Calculated properties

elemental silicon, substitutional Al atom adjacent to Co at an interstitial site, charge 0, spin 1, about C3v symmetry, nucleus: Si with 4 Si at 2.34 to 2.39 Å and 1 Co at 2.47 Å, 2.47 Å from the atom with the most spin, mean of 3 alike by DD-PBE0 on HSE06 geometries (remark: the isotropic part lacks core polarization) -> ²⁹Si isotropic hyperfine coupling constant -3.90 MHz, ²⁹Si anisotropic HFCC A_aniso (A∥ = A_iso + 2A_aniso) 1.02 MHz